With DFT (LDA), we obtain for the (111) surface of AuSn2 [Fm-3m] (15.4 Å film) (remark: doubtful: it includes the strain energy of another functional's geometry) a surface energy per unit area of 0.6 J m-2.
With DFT-PBE, we obtain for the (110) surface of rock-salt ScN [Fm-3m] (6.4 Å film) a calculated E_g (direct) of 1.148 eV. In experiments on bulk ScN (rock-salt, Fm-3m), the smallest direct gap is 2.1 eV.